Calculated properties

| crystal | space group | case | functional | calculated energy band gap [eV] | experiment |
|---|---|---|---|---|---|
| rhombohedral LiAg3O2 | R-3m, rhombohedral | under an applied pressure of 7.5 GPa | HSE06 | 2.43 | - |
| MgO | F-43m | on the lattice of ZnO | PBEsol+U | 3.52 | unstrained MgO (phase not stated): band gap = 7.8 eV (bulk value, approximate) |
| rock-salt LaSb | Fm-3m, cubic | - | r²SCAN | 0.00 | band gap = 0 eV (NaCl type, a metal, no gap) |
| rhombohedral RbSn2Sb3O12 | R-3, rhombohedral | - | HSE06@PBE | 3.46 | - |
| trigonal GeGa3SbS7 | P3m1, trigonal | - | HSE03 | 0.00 | - |
| monoclinic LaLuTa2O8 | P2, monoclinic | keeping the YLuTa2O8 lattice | r²SCAN | 4.47 | - |
| tetragonal Ba3Au2O6 | I4/mmm, tetragonal | - | r²SCAN | 0.00 | - |
| rhombohedral CdZnSn2O6 | R3, rhombohedral | biaxial ε_∥ = +1%, (0001) plane | MS2 | 1.37 | - |